- antiperovskite La3InO [Pm-3m]: PET-OMat, quasi-harmonic to first order, on a structure that the potential relaxed and DFT didn't thermal expansion coefficient along the c axis at 300 K from a machine-learned potential 11.3 ×10⁻⁶ K⁻¹